Calculated properties

[r2SCAN+rVV10 with HSE06 band edges] cinnabar (HgS) in P3221: p-type doping limit above the VBM = 0.09 eV, n-type pinning energy below the conduction band minimum = 0.17 eV
[r2SCAN with HSE06 band edges] Ag2SnGeS4 in Pmn21: p-type doping limit above the VBM = 0.03 eV, n-type pinning energy below the conduction band minimum = 1.00 eV
[r2SCAN+rVV10 with HSE06 band edges] luzonite-type In0.75Ga0.25As in P-43m: p-type doping limit above the VBM = -0.60 eV, n-type pinning energy below the conduction band minimum = -0.99 eV
[r2SCAN+rVV10 with HSE06 band edges] Bi3InSn2Se8 in C2/m: p-type doping limit above the VBM = 0.47 eV, n-type pinning energy below the conduction band minimum = -0.06 eV